crystal; case; method; remark; result
bare CoSi2(111) slab whose topmost trilayer is Si–Co–Si; "F atom (bonded to Si of the surface; one of 3 alike) of reacted SF4 (split into FS (on Co and Si) and 3 × F (on Si)), θ = 0.91 nm⁻²"; r2SCAN ΔSCF on r2SCAN+rVV10 geometries; "not checked against measurements; other products may be lower"; "ΔE_B(F 1s) + Φ(adsorbate-free surface), relative to the average over 4 F bonded to S in gaseous SF4 -3.84 eV; initial-state part of the F 1s shift (relative to F bonded to S in gaseous SF4, a mean over 4 such atoms, after adding the adsorbate-free surface's work function) -1.26 eV; final-state (screening) part of the F 1s shift (relative to F bonded to S in gaseous SF4, a mean over 4 such atoms, after adding the adsorbate-free surface's work function) -2.58 eV"
HfO2(001) (monoclinic, clean surface); F atom (bonded to B) of intact adsorbed BF3, θ = 0.95 nm⁻²; r2SCAN ΔSCF on r2SCAN+rVV10 geometries; "not checked against measurements; the surface is metastable, as it has a lower form; partly dissociated, with a bond stretched by over 18%; at best metastable, as a reacted form is lower; a bond of the surface opens"; "E_B(F 1s) − E_B(F 1s, F bonded to B in BF3 gas) -2.76 eV; initial-state contribution to the F 1s core-level shift relative to F bonded to B in gas-phase BF3 -1.26 eV; screening contribution to the F 1s binding energy shift with respect to F bound to B in gaseous BF3 -1.50 eV"
bare InAs(110); F atom (bonded to In of the surface) of the adsorbed product of the step WF6 → WF5* + F*, coverage 0.64 per nm²; HSE06 ΔSCF on r2SCAN+rVV10 geometries; "not checked against measurements; the product may have lower forms"; E_B(F 1s) − E_B(F 1s, F bonded to W in WF6 gas) -6.31 eV
bare C54-TiSi2(001); "F atom (bonded to C; one of 7 alike) of intact adsorbed octafluorocyclobutane, coverage 0.64 per nm²"; RPBE ΔSCF on r2SCAN+rVV10 geometries; "not checked against measurements; the thin slab distorts; the surface is metastable, as it has a lower form; at best metastable, as a reacted form is lower; a charge-transfer final state, so the main line may lie higher"; BE(F 1s) + Φ(adsorbate-free surface) − BE(F 1s, F bonded to C in C4F8 gas) -2.13 eV
ZrO2(-111) (monoclinic, clean surface); "F atom (bonded to C; one of 2 alike) of intact adsorbed CHF3, θ = 0.75 nm⁻²"; HSE06 ΔSCF on r2SCAN+rVV10 geometries; not checked against measurements; E_B(F 1s) − E_B(F 1s, F bonded to C in CHF3 gas) -0.45 eV
beta-Si3N4 (0001) (clean surface); "F atom (in C4F5; bonded to C, and to Si of the surface) of reacted octafluorocyclobutane (split into C4F5 (on N and Si) and 3 × F (on Si)), θ = 0.67 nm⁻²"; r2SCAN ΔSCF on r2SCAN+rVV10 geometries; "not checked against measurements; the surface is metastable, as it has a lower form; other products may be lower"; "E_B(F 1s) − E_B(F 1s, F bonded to C in C4F8 gas) -1.18 eV; initial-state contribution to the F 1s core-level shift relative to F bonded to C in gas-phase C4F8 1.12 eV; screening contribution to the F 1s binding energy shift with respect to F bound to C in gaseous C4F8 -2.30 eV"
clean (111) surface of rhodium; "F atom (in F5W; bonded to W; F-W 1.89 Å) of the adsorbed product of the step WF6 → WF5* + F*, θ = 1.01 nm⁻²"; PBEsol ΔSCF on r2SCAN+rVV10 geometries; "not checked against measurements; the product may have lower forms; a charge-transfer final state, so the main line may lie higher"; BE(F 1s) + Φ(adsorbate-free surface) − BE(F 1s, F bonded to W in WF6 gas) -4.68 eV